polar orthorhombic (Pca21) ZrO2 with Sr on 3.12% of the cation sites and compensating vacancies on 1.56% of the O sites, (001) film at 0% biaxial strain, one quasi-random Zr31SrO63 cell, uniform polarization reversal with the polar and spacer layers swapping roles
functional: r²SCAN+rVV10
mean travel of the anions relative to the cations: 0.536 Å
effective charge of an anion over its travel: -1.97 e

polar orthorhombic (Pca21) HfO2, (111) film at -1% biaxial strain, uniform polarization reversal through the tetragonal structure
functional: r²SCAN+rVV10
mean travel of the anions relative to the cations: 0.586 Å
effective charge of an anion over its travel: -1.95 e

Mn-doped polar orthorhombic ZrO2 (Pca2₁) with Mn on 3.12% of cation sites and charge-compensating vacancies on 1.56% of O sites, stress-free, single Zr31MnO63 special quasirandom structure, collective polarization reversal through the nonpolar tetragonal intermediate
functional: r²SCAN+rVV10
mean travel of the anions relative to the cations: 0.540 Å
effective charge of an anion over its travel: -1.97 e

In-doped wurtzite GaN with In on 33.3% of cation sites, (0001)-oriented film at -2% epitaxial strain, biaxial, one Ga32In16N48 special quasirandom structure, uniform switching through the hexagonal layered (h-BN-type) phase
functional: r²SCAN+rVV10
mean travel of the anions relative to the cations: 1.393 Å
effective charge of an anion over its travel: -2.91 e

wurtzite GaN co-doped with Ca (8.33% of cation sites) and Si (8.33% of cation sites), zero stress, single Ga40Ca4Si4N48 SQS, homogeneous polarization switching via the nonpolar h-BN-like phase
functional: r²SCAN+rVV10
mean travel of the anions relative to the cations: 1.284 Å
effective charge of an anion over its travel: -2.98 e

polar orthorhombic (Pca21) ZrO2 with Y on 6.25% of the cation sites and Ta on 6.25% of the cation sites, (001) thin film, in-plane biaxial strain 0%, one Zr28Y2Ta2O64 quasirandom supercell, homogeneous ferroelectric switching along the Pbcm path in which O²⁻ penetrates the cation planes
functional: r²SCAN+rVV10
mean travel of the anions relative to the cations: 0.703 Å
effective charge of an anion over its travel: -2.02 e

Mg-doped polar orthorhombic ZrO2 (Pca2₁) with Mg on 3.12% of cation sites and charge-compensating vacancies on 1.56% of O sites, (001) layer under equibiaxial strain of +3%, one Zr31MgO63 special quasi-random cell, domain-wall-free switching with interchange of spacer and polar sublayers
functional: r²SCAN+rVV10
mean travel of the anions relative to the cations: 0.441 Å
effective charge of an anion over its travel: -1.84 e

Be-doped wurtzite ZnO with Be on 33.3% of cation sites, zero stress, single Zn32Be16O48 SQS, homogeneous polarization switching via the nonpolar h-BN-like phase
functional: r²SCAN+rVV10
mean travel of the anions relative to the cations: 1.187 Å
effective charge of an anion over its travel: -1.99 e

polar orthorhombic (Pca21) Hf0.5Zr0.5O2 with Ga on 3.12% of the cation sites, Sc on 3.12% of the cation sites and compensating vacancies on 1.56% of the O sites, stress-free, one quasi-random Hf15Zr15GaScO63 cell, uniform polarization reversal with the polar and spacer layers swapping roles
functional: r²SCAN+rVV10
mean travel of the anions relative to the cations: 0.522 Å
effective charge of an anion over its travel: -1.96 e

Ba-doped polar orthorhombic ZrO2 (Pca2₁) with Ba on 3.12% of cation sites and charge-compensating vacancies on 1.56% of O sites, (111) layer under equibiaxial strain of 0%, one Zr31BaO63 special quasi-random cell, domain-wall-free switching with interchange of spacer and polar sublayers
functional: r²SCAN+rVV10
mean travel of the anions relative to the cations: 0.538 Å
effective charge of an anion over its travel: -1.97 e

Mn-doped polar orthorhombic ZrO2 (Pca2₁) with Mn on 6.25% of cation sites and charge-compensating vacancies on 3.12% of O sites, stress-free, single Zr30Mn2O62 special quasirandom structure, collective polarization reversal through the nonpolar tetragonal intermediate
functional: r²SCAN+rVV10
mean travel of the anions relative to the cations: 0.502 Å
effective charge of an anion over its travel: -1.97 e

Nb- and N-doped o-Hf0.5Zr0.5O2 (Pca2₁), Nb on 6.25% of cation sites and N on 3.12% of anion sites, zero stress, single Hf15Zr15Nb2O62N2 SQS cell, homogeneous polarization switching with polar and spacer layers interchanged
functional: r²SCAN+rVV10
mean travel of the anions relative to the cations: 0.573 Å
effective charge of an anion over its travel: -1.99 e

Ge-doped polar orthorhombic (Pca2_1) ZrO2 with Ge on 6.25% of cation sites, the dopants filling adjacent cation planes normal to the polar phase's c axis in turn, Zr30Ge2O64 cell, zero applied stress, homogeneous P reversal with polar → spacer and spacer → polar layer transformation
functional: r²SCAN+rVV10
mean travel of the anions relative to the cations: 0.475 Å
effective charge of an anion over its travel: -1.94 e

polar o-Hf0.5Zr0.5O2 with 6.25% of the cations replaced by Ge, zero stress, single Hf15Zr15Ge2O64 SQS, homogeneous polarization switching via Pbcm, O ions crossing the cation planes
functional: r²SCAN+rVV10
mean travel of the anions relative to the cations: 0.788 Å
effective charge of an anion over its travel: -2.04 e

La-doped polar orthorhombic Hf0.5Zr0.5O2 (Pca2₁) with La on 6.25% of cation sites and charge-compensating vacancies on 1.56% of O sites, zero stress, single Hf15Zr15La2O63 SQS cell, homogeneous polarization switching with polar and spacer layers interchanged
functional: r²SCAN+rVV10
mean travel of the anions relative to the cations: 0.512 Å
effective charge of an anion over its travel: -1.95 e

wurtzite Al0.67Sc0.33N in which Be replaces 2.08% of the cations and O replaces 2.08% of the anions, zero stress, single Al31Sc16BeN47O SQS, homogeneous polarization switching via the nonpolar h-BN-like phase
functional: r²SCAN+rVV10
mean travel of the anions relative to the cations: 1.055 Å
effective charge of an anion over its travel: -2.98 e

polar orthorhombic (Pca21) ZrO2 with Lu on 6.25% of the cation sites and Nb on 6.25% of the cation sites, zero stress, single Zr28Lu2Nb2O64 SQS, homogeneous polarization switching via Pbcm, O ions crossing the cation planes
functional: r²SCAN+rVV10
mean travel of the anions relative to the cations: 0.697 Å
effective charge of an anion over its travel: -2.02 e

polar orthorhombic (Pca21) Hf0.5Zr0.5O2 with Ti on 9.38% of the cation sites, stress-free, one quasi-random Zr15Hf14Ti3O64 cell, uniform polarization reversal through the tetragonal structure
functional: r²SCAN+rVV10
mean travel of the anions relative to the cations: 0.548 Å
effective charge of an anion over its travel: -1.95 e

Be-doped polar orthorhombic ZrO2 (Pca2₁) with Be on 3.12% of cation sites and charge-compensating vacancies on 1.56% of O sites, zero stress, single Zr31BeO63 SQS, homogeneous polarization switching via Pbcm, O ions crossing the cation planes
functional: r²SCAN+rVV10
mean travel of the anions relative to the cations: 0.747 Å
effective charge of an anion over its travel: -2.02 e

polar orthorhombic (Pca21) Hf0.5Zr0.5O2 with Ca on 3.12% of the cation sites and compensating vacancies on 1.56% of the O sites, (001) film at -1% biaxial strain, one quasi-random Zr16Hf15CaO63 cell, uniform polarization reversal with the polar and spacer layers swapping roles
functional: r²SCAN+rVV10
mean travel of the anions relative to the cations: 0.552 Å
effective charge of an anion over its travel: -2.00 e

polar orthorhombic (Pca21) ZrO2 with Zn on 3.12% of the cation sites and compensating vacancies on 1.56% of the O sites, stress-free, one quasi-random Zr31ZnO63 cell, uniform polarization reversal with the polar and spacer layers swapping roles
functional: r²SCAN+rVV10
mean travel of the anions relative to the cations: 0.544 Å
effective charge of an anion over its travel: -1.97 e

Y-doped polar orthorhombic Hf0.5Zr0.5O2 (Pca2₁) with Y on 6.25% of cation sites and charge-compensating vacancies on 1.56% of O sites, (111) layer under equibiaxial strain of -1%, one Hf15Zr15Y2O63 special quasi-random cell, domain-wall-free switching with interchange of spacer and polar sublayers
functional: r²SCAN+rVV10
mean travel of the anions relative to the cations: 0.552 Å
effective charge of an anion over its travel: -1.96 e

La,Y-codoped polar orthorhombic (Pca2_1) HfO2 with La on 6.25% and Y on 6.25% of the cation sites and compensating vacancies on 3.12% of the O sites, stress-free, single Hf28La2Y2O62 special quasirandom structure, collective polarization reversal through the nonpolar tetragonal intermediate
functional: r²SCAN+rVV10
remark: includes an atom's hop to another site; the tetragonal structure is distorted
mean travel of the anions relative to the cations: 0.417 Å
effective charge of an anion over its travel: -1.98 e

Y,Ce-codoped polar orthorhombic (Pca2_1) HfO2 with Y on 6.25% and Ce on 3.12% of the cation sites and compensating vacancies on 1.56% of the O sites, stress-free, single Hf29Y2CeO63 special quasirandom structure, collective polarization reversal through the nonpolar tetragonal intermediate
functional: r²SCAN+rVV10
mean travel of the anions relative to the cations: 0.521 Å
effective charge of an anion over its travel: -1.95 e